Calculated properties

1. Nb2C (Pbcn): PBEsol density of states within about 0.4 eV of the Fermi level 0.539 states/eV per atom
2. Mg2Ag4Ga2OF13 (Pm), middle pair: LDA net spin moment of the cell 2 μB, largest spin moment on one atom 0.469 μB
3. Ta3CSe3, neutral C vacancy in a sheet, 28-atom cell: BEEF-vdW work function 5.08 eV
4. Pt8PdAl2 (C2/m), (100) surface, 13.3 Å film: WC density of states within about 0.2 eV of the Fermi level 0.771 states/eV per atom
5. Mg2Mo3O8 (P63mc), Be substituting for Mg (4-fold site), 1 in 4: DD-RSH-CAM+SOC (remark: doubtful: this method may have relaxed the cell to another structure than the given one) computed widest gap near the Fermi level 2.299 eV, computed gap between filled and empty levels 2.299 eV
6. intermetallic PtIn5 (P2_1/m, #11): PBEsol elastic Debye temperature 158.8 K
7. intermetallic Ag2In3(100) surface (C2/m, #12), slab thickness = 9.0 Å: TM work function 4.16 eV
8. AgCu2MnSe4 (I-42m), Pb substituting for Ag, 1 in 4: PBEsol density of states within about 0.4 eV of the Fermi level 0.484 states/eV per atom, spin polarisation near the Fermi level 49.09 %, net spin moment of the cell 9.652 μB, largest spin moment on one atom 3.006 μB